First-principles data

A silver-on-gallium substitution in ZnInGaO4 (R3m, rhombohedral) was studied in r2SCAN with HSE06 band edges (remark: a further charge may be stable), where its highest stable charge state equals 0.00 e and its lowest stable charge state equals -1 e.
a free-standing ZrO2 slab (parent phase: tetragonal P42/nmc, orientation: (001), cation layers: 4) (indexed with a = 3.6 Å, b = 3.6 Å, c = 5.2 Å, 2 × (O → 2 F) per 26 Å² surface cell on each side) was studied in one-shot HSE06 on r2SCAN+rVV10 orbitals and geometries (remark: not checked against measurements; the film left that phase as it relaxed, and what it became depends on the search; the k-mesh can miss a band edge), where its average ionization potential of the two surfaces equals 8.79 eV, its depth of the conduction band minimum below the vacuum level, averaged over both faces equals 3.16 eV and its calculated Eg (counting any surface states) equals 5.63 eV.
the in-layer S interstitial in free-standing 2H Janus MoSSe monolayer was studied in r2SCAN+rVV10 (remark: the same atoms are lower as another defect; such values missed their lab check), where its (-/0) level relative to the valence band maximum equals 1.97 eV, its (-/0) level's depth below the conduction band minimum equals -0.30 eV and its absolute (0/-1) transition level (vacuum level = 0) equals -3.91 eV.
the Σ13 (431)[-111] symmetric tilt grain boundary in fcc Ag was studied in PBEsol + Landauer transport (remark: the same calculation in r2SCAN missed its lab check), where its specific resistance equals 0.145 fΩ m², its mean reflection coefficient for electrons equals 11.4 % and its Landauer–Büttiker conductance per unit area equals 0.7889 ×10¹⁵ S/m².
gaseous RhCp(CO)(PMe3) (name: carbonyl(cyclopentadienyl)(trimethylphosphine)rhodium) was studied in ωB97X-D3(BJ), where its center-to-ligand d_min(Rh–C) equals 1.823 Å, its longest centre–ligand distance r_max(Rh–C) equals 2.309 Å, its r(Rh-P) equals 2.212 Å, its θ(C-Rh-Cp) equals 140 degrees, its C–Rh–P angle equals 87 degrees and its cyclopentadienyl–rhodium–phosphorus angle equals 132 degrees.
An O atom (in CH3O; bonded to C, and to Hf of the surface; accepting an H bond from O) of reacted MeOH (split into CH3O (on Hf) and H (on O)) on clean monoclinic HfO2(001) surface (surface concentration Γ = 0.95 nm⁻²) was studied in HSE06 ΔSCF on r2SCAN+rVV10 geometries (remark: not checked against measurements; the surface is metastable, as it has a lower form; other products may be lower), where its O 1s XPS chemical shift referenced to gaseous methanol (O bonded to H and C) equals -2.16 eV.
the gas-phase reaction WO2(NMe2)2 → WO2H(NMe2) + MeN=CH2 was studied in r2SCAN-D4//PBE0-D3(BJ) (remark: not checked against measurements), where its single-step enthalpy barrier at 298 K equals 202.6 kJ/mol.
The band of the Si-B stretch of B bonded to two Cl and Si (mixed with the symmetric B-Cl stretch of Cl bonded to B; one mode per cell) at the reacting site after the step Si-H* + BCl3 → Si-BCl2* + HCl on Si(100)-(2×1), with one H on each dimer atom (1.2 nm² cell) was studied in GGA-PBEsol (remark: not checked against measurements; the product may have lower forms; rough, from few k-points), where its infrared band strength per cell, summed over the two in-plane axes equals 140 km/mol.
The band of the bend of OH bonded to two Al (the 3rd highest in wavenumber of 4 such; 2 modes per cell) at the reacting site after the step O-H* + Hf(MeCp)2Me(OMe) → O-Hf(MeCp)2(OMe)* + CH4 on hydroxylated α-Al2O3(0001) with a bridging OH density of 15.3 nm⁻² (A_cell = 1.4 nm²) was studied in rev-vdW-DF2 (remark: such values missed their lab check in r2SCAN+rVV10; the product may have lower forms; less sure, as it couples to atoms that were held), where its intensity-weighted harmonic frequency ΣI_iω_i/ΣI_i equals 672 cm^-1.
the Ni vacancy on Al/Ni-terminated CsCl-type NiAl(211) (ideal cut) was studied in r²SCAN (remark: not checked against measurements; a lower path may exist), where its hTST prefactor for jumps across [01-1] equals 150 THz and its imaginary frequency of the transition state across [01-1] (absolute value) equals 2.7 THz.
Within r2SCAN+rVV10//rev-vdW-DF2, Ru(cyclo[CCHCHCHCH]) adsorbed on Ru(0001) precovered with 3.9 N per nm² (lateral cell area: 1.02 nm²) (remark: the same calculation in rev-vdW-DF2 missed its lab check on clean surfaces; the layer rearranges into a higher form than its reference, and a lower one may exist; the search may have missed a lower arrangement of the layer) is found to have a reaction energy of formation from solid ruthenium, gaseous CH4 and gaseous H2 of 6.76 eV.
Within r2SCAN + T-matrix and Boltzmann transport, O on Sb's site in AlSb (F-43m) (charge -1, O relaxed off the site, no free-carrier scattering, 1e20 defects/cm³) (remark: this method missed its lab check on dopants that give free carriers; the defect's scattering is probably a little low) is found to have a κ_lat at room temperature with the defect modeled as a pure force-constant perturbation of 11.0 W m⁻¹ K⁻¹.
polar orthorhombic (Pca21) ZrO2 with Ti on 6.25% of the cation sites ((111)-oriented film, ε = 0% (biaxial), one Zr30Ti2O64 special quasirandom structure, monodomain, x1 along the long cell axis, x3 along P referenced to fluorite) was studied in r²SCAN (remark: not checked against measurements), where its elastic constant C11 equals 280 GPa, its elastic constant C22 equals 363 GPa, its elastic constant C33 equals 363 GPa, its elastic constant C23 equals 109 GPa, its elastic constant C13 equals 67 GPa and its elastic constant C12 equals 95 GPa.
Within ωB97M-V//ωB97X-D3(BJ), gaseous Mo(NH3) (name: amminemolybdenum) (remark: the ion is at best metastable) is found to have a Mo(5s) character of the attached electron's orbital at the anion's equilibrium geometry of 71 %, a N(2s) character of the attached electron's orbital at the anion's equilibrium geometry of 4 %, a fraction of the relaxed anion's excess-electron orbital outside the occupied free-atom shells of 19 % and a root-mean-square orbital radius r_rms of the excess electron (relaxed anion) of 3.5 Å.
the gas-phase reaction Zn(NMe2)2 + NH3 → Zn(NH2)(NMe2) + HNMe2 was studied in PBE0-D3(BJ) (remark: not checked against measurements; the barrier from the reactants' complex may be much higher), where its enthalpy of activation at 298 K (one step, relative to separated reactants) equals -7.4 kJ/mol and its ΔS_act at 298 K, 1 bar (one step, reactants at infinite separation) equals -150 J/(mol K).
Within ωB97M-V//r2SCAN+rVV10, Si2H6 adsorbed on Cl-covered Si0.5Ge0.5(100)-(2×1) in which both atoms of every dimer carry one Cl each (slab cell with a surface area of 1.22 nm²) (remark: not checked against measurements; a lower, reacted state exists; one random arrangement of the alloy) is found to have a molecular adsorption energy (negative if bound) of -0.28 eV.
Within LAK on r2SCAN geometries, an O atom (bonded to 1 In and 2 Ga; 3.28 Å from the defect) at an O vacancy (charge +2; the missing O was bonded to 1 In, 2 Ga and 1 Zn; nearest metals Ga at 1.9 Å, Ga at 2.2 Å, Zn at 2.3 Å, In at 2.7 Å and Ga at 3.0 Å) in amorphous 2:3:1 indium-gallium-zinc oxide (remark: such values missed their lab check; a learned potential made the glass) is found to have a ¹⁷O quadrupole coupling C_Q (eQV_zz/h) of 5.39 MHz.
Within a collision-limit estimate on ωB97M-V//PBE0-D3(BJ) with Lindemann falloff, the gas-phase reaction CH3C(O)CHCO → OCCHCO + CH3 (remark: not checked against measurements) is found to have an upper bound on the rate constant as log10(k/s⁻¹), 300 °C, 100 Pa N2 of -13.6.
Within PBEsol ΔSCF on HSE06 geometries, an O atom (bonded to 3 Al at 1.75 to 1.88 Å; 4.2 Å from the defect's centre; 5.3 Å into the amorphous Al2O3 from the interface) at interstitial H (charge +1; 5.1 Å into the amorphous Al2O3 from the interface) in a stack of amorphous Al2O3 on amorphous SiO2 (remark: atoms' shifts narrowly missed their lab check; one small model of the interface; includes a wider rearrangement of the stack) is found to have a ΔEB(O 1s) referenced to the average line position inside the a-Al2O3 layer without the defect of 0.89 eV, an O 1s binding energy shift due to initial-state effects, relative to the line averaged over the interior of the amorphous Al2O3 before the defect is introduced of 0.94 eV and a final-state contribution to the O 1s core-level shift relative to the mean line inside defect-free amorphous Al2O3 of -0.05 eV.
One triplet O2 molecule in densified amorphous SiO2 was studied in rev-vdW-DF2 on r2SCAN+rVV10 geometries (remark: not checked against measurements; the glass is a bond-switching model; the search can miss sites where the gas takes an electron or reacts; in some cells a lower path may be missing), where its median permeation barrier over 5 cells (highest point on the lowest-barrier path through the glass, relative to the free gas) equals 1.64 eV and its activation energy for diffusion, from the most stable site to the top of the easiest path through the glass (median of 5 cells) equals 1.74 eV.
Ni diffusion along the Σ5 (310)[001] symmetric tilt grain boundary in fcc Cu was studied in r²SCAN (remark: this method missed its lab check), where its migration energy of the Ni–vacancy pair on Cu sites along [001] equals 0.77 eV, its migration energy of the Ni–vacancy pair on Cu sites along [1-30] equals 0.90 eV, its Ni interstitial/interstitialcy migration energy, [001] direction equals 0.46 eV and its Ni interstitial/interstitialcy migration energy, [1-30] direction equals 0.86 eV.
Within r²SCAN, an O atom (neighbours In at 2.01 Å (which has 5 O), In at 2.06 Å (5 O), In at 2.12 Å (6 O); 2.94 Å from the defect) at an O vacancy (charge +2; the missing O was bonded to 4 In; nearest metals In at 2.5 Å, In at 2.6 Å, In at 2.6 Å, In at 2.8 Å and In at 3.3 Å) in In2O3 (amorphous) (remark: such values missed their lab check; a learned potential made the glass; the sign means little, as η is near 1) is found to have a ¹⁷O quadrupole coupling C_Q (eQV_zz/h) of -4.67 MHz and an electric field gradient asymmetry parameter of 0.97.
the gas-phase electron-impact dissociative ionization e + MoCl(CO) → Mo(CO)⁺ + Cl + 2e was studied in PBE0-D3(BJ)//ωB97X-D3(BJ) (remark: not checked against measurements), where its thermochemical threshold Eth(0 K) equals 11.22 eV.
Within ωB97M-V//ωB97X-D3(BJ), gaseous FeH(CO)3⁻ (triplet, anion of: tricarbonylhydridoiron) (remark: the singlet is spin-contaminated, so the true gap may differ much; a ground state's spin is unsure) is found to have a ΔE_elec(singlet − triplet) of 0.29 eV.